DFT results

Within PBEsol on rescaled r²SCAN geometries, an isolated 0.8 nm thick (0001) slab of MoP (space group P$\bar{6}$m2, #187) (5 atomic planes, Mo termination on each side, ordered O adsorption on the top surface at 5.5 atoms nm⁻², [11$\bar{2}$0] transport at 300 K) (remark: not checked against measurements) is found to have a ballistic electrical conductance per unit transverse length of 6.24 G₀/nm, a ballistic conductance per unit cross-sectional area of 0.612 ×10¹⁵ S/m², a specific ballistic conductance (G/A) divided by its bulk value of 0.975 and a fraction of bulk conductivity at the same constant scattering time of 0.429.
Within RPBE on rescaled r²SCAN geometries, a free-standing 3.92 nm thick (111) film of Cu (space group Fm-3m) (19 atomic layers, 300 K, current along [1-21]) (remark: not checked against measurements) is found to have a ballistic electrical conductance per unit transverse length of 53.5 G₀/nm, a ballistic conductance per unit cross-sectional area of 1.03 ×10¹⁵ S/m², a specific ballistic conductance (G/A) divided by its bulk value of 0.959 and a fraction of bulk conductivity at the same constant scattering time of 0.936.
Within PBEsol + non-self-consistent spin-orbit coupling on rescaled r²SCAN geometries, an isolated 0.68 nm thick (100) slab of Mo$_3$Al (space group Pm$\bar{3}$n, #223) (slab of 5 atomic layers with two Al/Mo-terminated surfaces, conduction at 300 K along the in-plane <100> axis of higher conductivity) (remark: not checked against measurements; functionals differ widely on its moments) is found to have a ballistic electrical conductance per unit transverse length of 7.22 G₀/nm, a ballistic conductance per unit cross-sectional area of 0.827 ×10¹⁵ S/m², a specific ballistic conductance (G/A) divided by its bulk value of 1.49 and a fraction of bulk conductivity at the same constant scattering time of 1.53.
An isolated 0.73 nm thick (110) slab of Ag (space group Fm$\bar{3}$m, #225) (5 ML, T = 300 K, I ∥ [001]) was studied in PBEsol + non-self-consistent spin-orbit coupling on rescaled r²SCAN geometries (remark: not checked against measurements), where its ballistic conductance per unit width for a Fermi level shift of -0.2 eV equals 7.17 G₀/nm, its ballistic conductance per unit width for a Fermi level shift of -0.1 eV equals 7.35 G₀/nm, its ballistic conductance per unit width for a Fermi level shift of +0.1 eV equals 7.66 G₀/nm and its ballistic conductance per unit width for a Fermi level shift of +0.2 eV equals 7.67 G₀/nm.
A free-standing 0.4 nm thick (110) film of Rh (space group Fm-3m) (3 atomic layers, 300 K, current along [1-10]) was studied in PBEsol + non-self-consistent spin-orbit coupling on rescaled r²SCAN geometries (remark: not checked against measurements; functionals differ widely on its moments; run without spin, though it may be magnetic), where its ballistic conductance per unit width for a Fermi level shift of -0.2 eV equals 9.86 G₀/nm, its ballistic conductance per unit width for a Fermi level shift of -0.1 eV equals 8.92 G₀/nm, its ballistic conductance per unit width for a Fermi level shift of +0.1 eV equals 10.4 G₀/nm and its ballistic conductance per unit width for a Fermi level shift of +0.2 eV equals 11.0 G₀/nm.
Within r²SCAN on rescaled PBEsol geometries, an isolated 1.18 nm thick (100) slab of Pt (space group Fm$\bar{3}$m, #225) (6 ML, T = 300 K, I ∥ [001]) (remark: not checked against measurements) is found to have a ballistic electrical conductance per unit transverse length of 22.6 G₀/nm, a ballistic conductance per unit cross-sectional area of 1.48 ×10¹⁵ S/m², a specific ballistic conductance (G/A) divided by its bulk value of 0.717 and a fraction of bulk conductivity at the same constant scattering time of 0.512.
An isolated 0.64 nm thick (110) slab of IrAl (space group Pm$\bar{3}$m, #221) (3 atomic layers thick, top surface covered by an ordered fluorine overlayer at 7.9 atoms nm⁻², T = 300 K, current ∥ [001]) was studied in PBEsol + non-self-consistent spin-orbit coupling on rescaled r²SCAN geometries (remark: not checked against measurements), where its ballistic electrical conductance per unit transverse length equals 6.92 G₀/nm, its ballistic conductance per unit cross-sectional area equals 0.845 ×10¹⁵ S/m², its specific ballistic conductance (G/A) divided by its bulk value equals 2.59, its fraction of bulk conductivity at the same constant scattering time equals 2.14 and its ballistic conductance relative to the clean film along the same crystal direction equals 0.809.
A free-standing 0.64 nm thick (100) film of TiN (space group Fm-3m) (3 atomic layers, with 5.6 F atoms/nm² adsorbed in an ordered layer on the top face, 300 K, current along [011]) was studied in RPBE on rescaled r²SCAN geometries (remark: not checked against measurements), where its ballistic electrical conductance per unit transverse length equals 7.47 G₀/nm, its ballistic conductance per unit cross-sectional area equals 0.903 ×10¹⁵ S/m², its specific ballistic conductance (G/A) divided by its bulk value equals 0.734, its fraction of bulk conductivity at the same constant scattering time equals 0.647 and its ballistic conductance relative to the clean film along the same crystal direction equals 0.776.
An isolated 0.72 nm thick (110) slab of Al$_3$Sc (space group Pm$\bar{3}$m, #221) (5 atomic planes, Al termination on each side, ordered N adsorption on the top surface at 4.2 atoms nm⁻², [001] transport at 300 K) was studied in RPBE on rescaled r²SCAN geometries (remark: not checked against measurements), where its ballistic electrical conductance per unit transverse length equals 4.32 G₀/nm, its ballistic conductance per unit cross-sectional area equals 0.458 ×10¹⁵ S/m², its specific ballistic conductance (G/A) divided by its bulk value equals 0.798, its fraction of bulk conductivity at the same constant scattering time equals 0.430 and its ballistic conductance relative to the clean film along the same crystal direction equals 0.591.
Within r2SCAN meta-GGA, an isolated 1.46 nm thick (100) slab of PtAl (space group P2$_1$3, #198) (at 300 K, transport along the less conducting in-plane <100> axis, 12 atomic layers thick, two Al/Pt surfaces each cut 0.92 Å above the adjacent Al/Pt layer) (remark: not checked against measurements) is found to have a ballistic conductance per unit width for a Fermi level shift of -0.2 eV of 4.61 G₀/nm, a ballistic conductance per unit width for a Fermi level shift of -0.1 eV of 5.03 G₀/nm, a ballistic conductance per unit width for a Fermi level shift of +0.1 eV of 4.90 G₀/nm and a ballistic conductance per unit width for a Fermi level shift of +0.2 eV of 5.86 G₀/nm.
Within PBEsol on rescaled r²SCAN geometries, an isolated 1.13 nm thick (110) slab of MoSi$_2$ (space group I4/mmm, #139) (5 atomic layers thick, top surface covered by an ordered fluorine overlayer at 5.6 atoms nm⁻², T = 300 K, current ∥ [1$\bar{1}$0]) (remark: not checked against measurements) is found to have a ballistic electrical conductance per unit transverse length of 3.99 G₀/nm, a ballistic conductance per unit cross-sectional area of 0.274 ×10¹⁵ S/m², a specific ballistic conductance (G/A) divided by its bulk value of 2.25, a fraction of bulk conductivity at the same constant scattering time of 1.43 and a ballistic conductance relative to the clean film along the same crystal direction of 0.672.
A free-standing 1.17 nm thick (110) film of Ta (space group Im-3m) (5 atomic layers, with 6.5 N atoms/nm² adsorbed in an ordered layer on the top face, 300 K, current along [001]) was studied in RPBE on rescaled r²SCAN geometries (remark: not checked against measurements), where its ballistic conductance per unit width for a Fermi level shift of -0.2 eV equals 21.6 G₀/nm, its ballistic conductance per unit width for a Fermi level shift of -0.1 eV equals 21.4 G₀/nm, its ballistic conductance per unit width for a Fermi level shift of +0.1 eV equals 19.0 G₀/nm and its ballistic conductance per unit width for a Fermi level shift of +0.2 eV equals 18.4 G₀/nm.
Within RPBE on rescaled r²SCAN geometries, an isolated 0.9 nm thick (010) slab of TiSi$_2$ (space group Cmcm, #63) (6 atomic planes, Si termination top and bottom, bulk-truncated d$_{12}$(Si–Ti) = 1.99 Å, 300 K, I ∥ [100]) (remark: not checked against measurements) is found to have a ballistic conductance per unit width for a Fermi level shift of -0.2 eV of 10.9 G₀/nm, a ballistic conductance per unit width for a Fermi level shift of -0.1 eV of 11.3 G₀/nm, a ballistic conductance per unit width for a Fermi level shift of +0.1 eV of 8.57 G₀/nm and a ballistic conductance per unit width for a Fermi level shift of +0.2 eV of 7.66 G₀/nm.
Within PBEsol on rescaled r²SCAN geometries, a free-standing 2.24 nm thick (110) film of W (space group Im-3m) (10 atomic layers, 300 K, current along [001]) (remark: not checked against measurements) is found to have a ballistic electrical conductance per unit transverse length of 31.6 G₀/nm, a ballistic conductance per unit cross-sectional area of 1.10 ×10¹⁵ S/m², a specific ballistic conductance (G/A) divided by its bulk value of 1.11 and a fraction of bulk conductivity at the same constant scattering time of 0.953.
An isolated 1.12 nm thick (101) slab of CuAl$_2$ (space group I4/mcm, #140) (18 atomic planes, Al termination top and bottom, bulk-truncated d$_{12}$(Al–Cu) = 0.34 Å, 300 K, I ∥ [1$\bar{1}$$\bar{1}$]) was studied in RPBE on rescaled r²SCAN geometries (remark: not checked against measurements; partly reconstructed from the ideal cut), where its ballistic electrical conductance per unit transverse length equals 7.90 G₀/nm, its ballistic conductance per unit cross-sectional area equals 0.534 ×10¹⁵ S/m², its specific ballistic conductance (G/A) divided by its bulk value equals 0.550 and its fraction of bulk conductivity at the same constant scattering time equals 0.366.
Within PBEsol + non-self-consistent spin-orbit coupling on rescaled r²SCAN geometries, an isolated 1.07 nm thick (0001) slab of Ru (space group P6$_3$/mmc, #194) (5 ML, T = 300 K, I ∥ [11$\bar{2}$0]) (remark: not checked against measurements) is found to have a ballistic electrical conductance per unit transverse length of 24.5 G₀/nm, a ballistic conductance per unit cross-sectional area of 1.79 ×10¹⁵ S/m², a specific ballistic conductance (G/A) divided by its bulk value of 1.23 and a fraction of bulk conductivity at the same constant scattering time of 1.02.
An isolated 1.93 nm thick (001) slab of Al$_3$Ti (space group I4/mmm, #139) (D022 structure, 9 atomic layers, both faces Al-terminated, 300 K, current along [010]) was studied in RPBE on rescaled r²SCAN geometries (remark: not checked against measurements), where its ballistic electrical conductance per unit transverse length equals 8.92 G₀/nm, its ballistic conductance per unit cross-sectional area equals 0.354 ×10¹⁵ S/m², its specific ballistic conductance (G/A) divided by its bulk value equals 0.661 and its fraction of bulk conductivity at the same constant scattering time equals 0.521.
An isolated 0.77 nm thick (100) slab of Ir (space group Fm$\bar{3}$m, #225) (4 atomic layers thick, top surface covered by an ordered oxygen overlayer at 6.7 atoms nm⁻², T = 300 K, current ∥ [011]) was studied in r2SCAN meta-GGA (remark: not checked against measurements), where its ballistic conductance per unit width for a Fermi level shift of -0.2 eV equals 14.4 G₀/nm, its ballistic conductance per unit width for a Fermi level shift of -0.1 eV equals 13.8 G₀/nm, its ballistic conductance per unit width for a Fermi level shift of +0.1 eV equals 12.2 G₀/nm and its ballistic conductance per unit width for a Fermi level shift of +0.2 eV equals 12.4 G₀/nm.
An isolated 1.31 nm thick (100) slab of CoSi (space group P2$_1$3, #198) (at 300 K, transport along the less conducting in-plane <100> axis, 24 atomic layers thick, two Co/Si surfaces each cut 0.87 Å above the adjacent Co/Si layer) was studied in PBEsol + non-self-consistent spin-orbit coupling on rescaled r²SCAN geometries (remark: not checked against measurements; functionals differ widely on its moments), where its ballistic conductance per unit width for a Fermi level shift of -0.2 eV equals 4.16 G₀/nm, its ballistic conductance per unit width for a Fermi level shift of -0.1 eV equals 3.37 G₀/nm, its ballistic conductance per unit width for a Fermi level shift of +0.1 eV equals 4.65 G₀/nm and its ballistic conductance per unit width for a Fermi level shift of +0.2 eV equals 3.54 G₀/nm.
Within r2SCAN meta-GGA, an isolated 1.24 nm thick (111) slab of NiSi$_2$ (space group Fm$\bar{3}$m, #225) (12 atomic layers, Si termination top and bottom, bulk-truncated d$_{12}$(Si–Ni) = 0.78 Å, ordered F adatoms (8 nm⁻²) on the top face only, 300 K, I ∥ [1$\bar{2}$1]) (remark: not checked against measurements) is found to have a ballistic electrical conductance per unit transverse length of 7.09 G₀/nm, a ballistic conductance per unit cross-sectional area of 0.442 ×10¹⁵ S/m², a specific ballistic conductance (G/A) divided by its bulk value of 0.773, a fraction of bulk conductivity at the same constant scattering time of 0.740 and a ballistic conductance relative to the clean film along the same crystal direction of 0.902.
An isolated 3.13 nm thick (100) slab of RhAl (space group Pm$\bar{3}$m, #221) (21 atomic layers, Al-terminated on both sides, T = 300 K, transport along [010]) was studied in PBEsol on rescaled r²SCAN geometries (remark: not checked against measurements), where its ballistic conductance per unit width for a Fermi level shift of -0.2 eV equals 18.0 G₀/nm, its ballistic conductance per unit width for a Fermi level shift of -0.1 eV equals 20.6 G₀/nm, its ballistic conductance per unit width for a Fermi level shift of +0.1 eV equals 24.6 G₀/nm and its ballistic conductance per unit width for a Fermi level shift of +0.2 eV equals 27.5 G₀/nm.
An isolated 0.78 nm thick (111) slab of RuAl (space group Pm$\bar{3}$m, #221) (9 atomic planes, Al termination on each side, ordered Cl adsorption on the top surface at 6.5 atoms nm⁻², [1$\bar{2}$1] transport at 300 K) was studied in r2SCAN meta-GGA (remark: not checked against measurements), where its ballistic conductance per unit width for a Fermi level shift of -0.2 eV equals 5.15 G₀/nm, its ballistic conductance per unit width for a Fermi level shift of -0.1 eV equals 4.82 G₀/nm, its ballistic conductance per unit width for a Fermi level shift of +0.1 eV equals 5.84 G₀/nm and its ballistic conductance per unit width for a Fermi level shift of +0.2 eV equals 6.06 G₀/nm.
A free-standing 1.74 nm thick (112) film of TaP (space group I41md) (16 atomic layers, unlike faces with the top one Ta-terminated, 300 K, current along [1-10]) was studied in PBEsol + non-self-consistent spin-orbit coupling on rescaled r²SCAN geometries (remark: not checked against measurements; functionals differ widely on its moments), where its ballistic conductance per unit width for a Fermi level shift of -0.2 eV equals 3.20 G₀/nm, its ballistic conductance per unit width for a Fermi level shift of -0.1 eV equals 3.80 G₀/nm, its ballistic conductance per unit width for a Fermi level shift of +0.1 eV equals 3.00 G₀/nm and its ballistic conductance per unit width for a Fermi level shift of +0.2 eV equals 3.37 G₀/nm.
Within RPBE on rescaled r²SCAN geometries, a free-standing 4.1 nm thick (0001) film of Os (space group P63/mmc) (19 atomic layers, 300 K, current along [11-20]) (remark: not checked against measurements; a lower magnetic state may have been missed) is found to have a ballistic conductance per unit width for a Fermi level shift of -0.2 eV of 62.6 G₀/nm, a ballistic conductance per unit width for a Fermi level shift of -0.1 eV of 63.3 G₀/nm, a ballistic conductance per unit width for a Fermi level shift of +0.1 eV of 65.8 G₀/nm and a ballistic conductance per unit width for a Fermi level shift of +0.2 eV of 67.7 G₀/nm.